Calculated properties

Compound, Case, Method, Remark, BE(Zn 2p3/2) relative to E_vac of the surface prior to adsorption (single-line experimental calibration) [eV]
"fluorinated w-ZnO(10-10), 11.9 F nm⁻²", "surface Zn atom (bonded to 2 F and O, and to C of the adsorbate; 1.2 Å below the adsorbate-free surface's top heavy atom) beside reacted AlMe2Cl (split into C2H6Al (on F, O and Zn) and Cl (on Zn)), surface concentration Γ = 0.75 nm⁻²", PBEsol ΔSCF on r2SCAN+rVV10 geometries, "its lab check passed, but had no case like this; the surface is metastable, as it has a lower form; its calibration, in a metal, may not carry over; other products may be lower", 1028.03